formula & case & functional & remark & mean initial-state O 1s binding-energy shift (relative to the same atoms without the defect) [eV] \\
\hline
amorphous InGaZnO$_{4}$ cooled from the melt at 270 K/ps & 12 O atoms (those within 4 Å of the defect) at an O vacancy holding one H (charge +1; as H on metal; the missing O was bonded to 1 In, 1 Ga and 1 Zn; nearest metals Ga at 1.8 Å, Zn at 1.9 Å, In at 2.2 Å, Zn at 3.2 Å and Ga at 3.2 Å) & DFT (r2SCAN) & not checked against measurements; a learned potential made the glass; without the cell's charged background, about 0.2 eV higher per unit of positive charge & 0.19 \\